First-principles data

According to r2SCAN on HSE06 geometries, an O self-interstitial next to an O self-interstitial in cubic yttrium oxide (Ia-3, no. 206) (charge -1, spin 1/2, about C1 symmetry, nucleus: O with 1 O at 1.46 Å and 3 Y at 2.21 to 2.39 Å, part of the defect, 5.63 Å from the atom with the most spin) (remark: this charge is never the stable one; in a test radical the isotropic part was over 25% off the all-electron value) has an isotropic ¹⁷O hyperfine coupling a of -0.14 MHz and an axial ¹⁷O hyperfine coupling b (A∥ = a + 2b) of -0.31 MHz.